Simulation summary

Ag2 Ca1 O4 in I41/a, #88 / r²SCAN / energy required to liberate one O2 molecule 0.81 eV per molecule / first-stage gravimetric O2 release capacity 8.3 %
Fe1 K6 O12 W2 in C2/m, #12 / r2SCAN+U (remark: the crystal is unstable) / energy required to liberate one O2 molecule 0.04 eV per molecule
Ir1 Li1 O6 Sr2 in Cmc21, #36 / r²SCAN (remark: the crystal is unstable) / energy required to liberate one O2 molecule -0.11 eV per molecule
BaSr3Fe2Ti2O12 in P4/mmm / r2SCAN+U (remark: the crystal is unstable) / energy required to liberate one O2 molecule -0.93 eV per molecule
La3WO7 in P21/m / r2SCAN+U (remark: the crystal is unstable) / energy required to liberate one O2 molecule 6.74 eV per molecule
Ir8 K24 O33 in Fmm2, #42 / r²SCAN (remark: the crystal is unstable) / energy required to liberate one O2 molecule 0.74 eV per molecule
WAs2O7 in C2 / r2SCAN+U (remark: the crystal is unstable) / energy required to liberate one O2 molecule 1.18 eV per molecule
Ir1 K3 O5 in Immm, #71 / r²SCAN (remark: the crystal is unstable) / energy required to liberate one O2 molecule 0.58 eV per molecule
Bi11 Lu1 O42 Te4 W4 in P1, #1 / r2SCAN+U (remark: the crystal is unstable) / energy required to liberate one O2 molecule 0.77 eV per molecule
O13 Pb3 Ru4 in Pmma, #51 / r²SCAN / energy required to liberate one O2 molecule 1.17 eV per molecule / first-stage gravimetric O2 release capacity 1.6 %
LaCu3Ni4O12 in Im-3 / r²SCAN / energy required to liberate one O2 molecule 0.64 eV per molecule / first-stage gravimetric O2 release capacity 2.5 %
KIrO4 in I41/a / r²SCAN (remark: the crystal is unstable) / energy required to liberate one O2 molecule -1.17 eV per molecule